Calculated properties

α-cristobalite SiO2(101) slab bearing 4.9 single silanols (≡Si-OH) per square nanometer of surface, band of the rock of CH3 bonded to Si (mixed with the antisymmetric Si-C stretch of CH3 bonded to Si; the 2nd highest in wavenumber of 3 such; 2 modes per cell) at the reacting site before the step O-SiMe3* + MoO2Cl2 → O-MoO2Cl* + SiMe3Cl (earlier: SiMe3(NMe2) binds at O-H and loses NMe2 as HNMe2), 1.6 nm² supercell by PBEsol (remark: not checked against measurements; rough, from few k-points) => in-plane IR intensity per cell (x + y) 86 km/mol
Si(001)-(2×1) surface covered with adsorbed hydrogen, band of the bend of SiH bonded to B and two Si (mixed with the wag of BH2 bonded to two Si; the lower in wavenumber of 2 such; one mode per cell) at the reacting site after the step BH3(g) + H* → BH2* + H2(g) (at a surface Si atom), 2.4 nm² supercell by r2SCAN+rVV10 (remark: not checked against measurements; other bonds also changed, which the equation doesn't show; the product may have lower forms) => IIR per cell (E ⊥ surface) 0.7 km/mol
(0001)-oriented β-Si3N4 with 6.0 NH2 and 6.0 NH surface species per nm², band of the twist of NH2 bonded to Hf and Si (mixed with the rock of NH2 bonded to Hf and Si; the lower in wavenumber of 2 such; 2 modes per cell) at the reacting site after the step N-HfCl3* + N2H4 → N-HfCl2(NHNH2)* + HCl (earlier: HfCl4 binds at N-H and loses Cl as HCl), 1.5 nm² supercell by PBEsol (remark: not checked against measurements; the product may have lower forms) => IIR per cell (E ⊥ surface) 1.7 km/mol
amorphous InGaZnO4 with 6.9 OH per nm², band of the O-H stretch of hydrogen-bonded OH bonded to Ga (one mode per cell) at the reacting site after the step O-H* + O-AlMe2* → (O)2AlMe* + CH4 (earlier: AlMe3 monomer binds at O-H and loses Me as CH4), 1.2 nm² cell by r2SCAN+rVV10 (remark: not checked against measurements; one small patch, and a learned potential made the glass; noisy force constants; the product may have lower forms) => IIR per cell (E ⊥ surface) 0.3 km/mol